Computed values

Calculations on hexagonal cadmium hydroxychloride (P6<sub>3</sub>mc) with r²SCAN+rVV10, without spin-orbit coupling, over all directions yield a mean electron effective mass of 0.33 m_e.
Calculations on monoclinic In<sub>8</sub>Ga<sub>16</sub>AsN<sub>23</sub> (Pm) with r²SCAN, without spin-orbit coupling, over all directions yield a mean electron effective mass of 0.13 m_e.